Calculated properties

Task: estimate the LAK + Boltzmann transport with a constant relaxation time result for dihafnium silicide [I4/mcm, #140] (r2SCAN-relaxed structure) (remark: the same calculation in r2SCAN missed its lab check on Hall coefficients for a constant mean free path; a component's sign depends on the scattering that is assumed; so anisotropic that a polycrystal's value can lie far from the mean).
Answer: ordinary low-field Hall coefficient RH for B ∥ a at 295 K (negative for electrons) 1.94 ×10⁻¹⁰ m³/C, ordinary Hall resistivity per unit field ρH/B at 295 K for weak B along c (negative for electron-like conduction) 25.9 ×10⁻¹⁰ m³/C and ordinary Hall effect (OHE) coefficient averaged over orientations at 295 K (weak field, negative for electrons) 9.94 ×10⁻¹⁰ m³/C

Task: estimate the HSE06 + Boltzmann transport with a constant mean free path result for B2 RhY (r2SCAN-relaxed structure) (remark: the same calculation in r2SCAN missed its lab check; the mean Hall coefficient's sign depends on the scattering that is assumed).
Answer: ordinary Hall coefficient for ωcτ ≪ 1 at 295 K (RH < 0 for electrons) 0.098 ×10⁻¹⁰ m³/C

Q: What does r2SCAN + Boltzmann transport with a constant mean free path give for Al3Zr5C [P63/mcm, #193] (r2SCAN-relaxed structure) (remark: this method missed its lab check; the bands' parts of the mean Hall coefficient nearly cancel, so unequal scattering could change even its sign; so anisotropic that a polycrystal's value can lie far from the mean)?
A: The ordinary low-field Hall coefficient RH for B ∥ a at 295 K (negative for electrons) is -4.55 ×10⁻¹⁰ m³/C, the ordinary Hall resistivity per unit field ρH/B at 295 K for weak B along c (negative for electron-like conduction) is 14.8 ×10⁻¹⁰ m³/C and the ordinary Hall effect (OHE) coefficient averaged over orientations at 295 K (weak field, negative for electrons) is 1.91 ×10⁻¹⁰ m³/C.

Q: What does HSE06 + Boltzmann transport with a constant mean free path give for CdPd2Ca2 [Immm, #71] (r2SCAN-relaxed structure, a < b < c) (remark: the same calculation in r2SCAN missed its lab check)?
A: The ordinary low-field Hall coefficient RH for B ∥ a at 295 K (negative for electrons) is -0.160 ×10⁻¹⁰ m³/C, the weak-field ordinary Hall coefficient at 295 K with the magnetic field along the b axis is -0.537 ×10⁻¹⁰ m³/C, the ordinary Hall resistivity per unit field ρH/B at 295 K for weak B along c (negative for electron-like conduction) is -0.746 ×10⁻¹⁰ m³/C and the ordinary Hall effect (OHE) coefficient averaged over orientations at 295 K (weak field, negative for electrons) is -0.481 ×10⁻¹⁰ m³/C.

Q: What does r2SCAN + spin-orbit coupling + Boltzmann transport with a constant relaxation time give for B2 GaRu [Pm-3m, #221] (r2SCAN-relaxed structure) (remark: the same calculation in r2SCAN missed its lab check on Hall coefficients for a constant mean free path)?
A: The ordinary Hall coefficient for ωcτ ≪ 1 at 295 K (RH < 0 for electrons) is 1.44 ×10⁻¹⁰ m³/C.

Task: estimate the HSE06 + Boltzmann transport with a constant relaxation time result for LaAg2Si2 [I4/mmm] (r2SCAN structure) (remark: the same calculation in r2SCAN missed its lab check on Hall coefficients for a constant mean free path).
Answer: ordinary low-field Hall coefficient RH for B ∥ a at 295 K (negative for electrons) 2.06 ×10⁻¹⁰ m³/C, ordinary Hall resistivity per unit field ρH/B at 295 K for weak B along c (negative for electron-like conduction) 0.053 ×10⁻¹⁰ m³/C and ordinary Hall effect (OHE) coefficient averaged over orientations at 295 K (weak field, negative for electrons) 1.39 ×10⁻¹⁰ m³/C

Task: estimate the r2SCAN + spin-orbit coupling + Boltzmann transport with a constant mean free path result for Ni12Lu2P7 [P-6, #174] (r2SCAN-relaxed structure) (remark: the same calculation in r2SCAN missed its lab check; a component's sign depends on the scattering that is assumed; so anisotropic that a polycrystal's value can lie far from the mean).
Answer: ordinary low-field Hall coefficient RH for B ∥ a at 295 K (negative for electrons) -0.537 ×10⁻¹⁰ m³/C, ordinary Hall resistivity per unit field ρH/B at 295 K for weak B along c (negative for electron-like conduction) 12.3 ×10⁻¹⁰ m³/C and ordinary Hall effect (OHE) coefficient averaged over orientations at 295 K (weak field, negative for electrons) 3.74 ×10⁻¹⁰ m³/C

Task: estimate the r2SCAN + spin-orbit coupling + Boltzmann transport with a constant mean free path result for Ca3Au4 [R-3] (r2SCAN structure) (remark: the same calculation in r2SCAN missed its lab check).
Answer: ordinary low-field Hall coefficient RH for B ∥ a at 295 K (negative for electrons) -1.42 ×10⁻¹⁰ m³/C, ordinary Hall resistivity per unit field ρH/B at 295 K for weak B along c (negative for electron-like conduction) -2.71 ×10⁻¹⁰ m³/C and ordinary Hall effect (OHE) coefficient averaged over orientations at 295 K (weak field, negative for electrons) -1.85 ×10⁻¹⁰ m³/C